Simulation summary

ordered HfTe0.5Se0.5 [P-6m2, hexagonal], (11-22) facet by DFT (r2SCAN) → surface energy 1.35 J/m2
Mn3CuGa2 [P-3m1, trigonal], (11-20) facet by DFT (r2SCAN) → surface energy 1.31 J/m2
VRhGe [Pnma, orthorhombic], (101) facet by DFT (r2SCAN) → surface energy 1.85 J/m2
Hg3Cd4Te6I2 [P3m1, trigonal], (02-21) facet by r²SCAN+rVV10 (remark: perhaps lowered by a distortion) → surface energy 0.31 J/m2
YZnON [P3m1, trigonal], (01-12) facet by DFT (r2SCAN) → surface energy 1.07 J/m2
Tl4SnS4 [C2/m], (201) surface by r²SCAN+rVV10 → surface energy 0.30 J/m2
AgScF6 [Fm-3m, cubic], (210) facet by DFT (r2SCAN) → surface energy 0.56 J/m2
SrSiN2 [Cmce], (010) surface by DFT (r2SCAN) → surface energy 0.68 J/m2
CuBeO2 [P4_2/mmc, tetragonal], (101) facet by DFT (r2SCAN) (remark: may be polar) → surface energy 1.37 J/m2
YMgCu4 [Cmmm, orthorhombic], (201) facet by DFT (r2SCAN) → surface energy 1.34 J/m2
C14 Laves phase NbFe2, (21-30) facet by DFT (r2SCAN) → surface energy 2.79 J/m2
CuFeO2 [P4_12_12, tetragonal], (101) facet by r²SCAN+U → surface energy 1.08 J/m2
Fe9Si [I4_1/a, tetragonal], (310) facet by DFT (r2SCAN) → surface energy 2.49 J/m2
chalcopyrite LiInTe2 [I-42d], (102) surface by DFT (r2SCAN) → surface energy 0.36 J/m2
AgSbTe [P21/c], (10-2) surface by r²SCAN+rVV10 → surface energy 0.37 J/m2
Cs9TaAs8I6 [P4], (100) surface by r²SCAN+rVV10 → surface energy 0.22 J/m2
zincblende InAs [F-43m, cubic], (311) facet by r²SCAN+rVV10 → surface energy 0.85 J/m2; vs measured: InAs (F-43m): surface energy 0.43 J/m² (single crystal, (110) face, indentation)
Fe2Co3Ge [P-3m1, trigonal], (01-11) facet by DFT (r2SCAN) → surface energy 2.39 J/m2
NbWFe4 [P63mc], (11-20) surface by DFT (r2SCAN) → surface energy 2.83 J/m2
Co5SiB2 [I4/mcm, tetragonal], (310) facet by DFT (r2SCAN) → surface energy 2.59 J/m2
GeS [P6_3mc, hexagonal], (10-11) facet by DFT (r2SCAN) (remark: perhaps lowered by a distortion) → surface energy 0.22 J/m2
Ti2MnSb3 [P63/mmc], (10-16) surface by DFT (r2SCAN) → surface energy 0.99 J/m2
MgTe [P4_2/mnm, tetragonal], (100) facet by r²SCAN+rVV10 → surface energy 0.35 J/m2
CuSnCl3 [R-3c, rhombohedral], (20-25) facet by r²SCAN+rVV10 (remark: may be polar) → surface energy 0.25 J/m2
spinel ZnCr2S4, (311) facet by DFT (r2SCAN) → surface energy 1.01 J/m2
MnRu3 [P6_3/mmc, hexagonal], (10-13) facet by DFT (r2SCAN) → surface energy 2.73 J/m2
chalcopyrite MgSiN2 [I-42d, tetragonal], (110) facet by r²SCAN+rVV10 → surface energy 2.45 J/m2
Th4AuAs3 [R-3m, rhombohedral], (01-18) facet by r²SCAN+rVV10 → surface energy 1.12 J/m2
K2SrRu2O7 [I4/mmm], (001) surface by DFT (r2SCAN) → surface energy 0.20 J/m2
Ni4Pd3Cu [P4mm], (001) surface by DFT (r2SCAN) → surface energy 1.57 J/m2
CuNOF4 [Cc, monoclinic], (011) facet by r²SCAN+U (remark: may be polar) → surface energy 0.52 J/m2
ScZr2NbFe8 [P3m1, trigonal], (01-11) facet by r²SCAN+rVV10 → surface energy 2.72 J/m2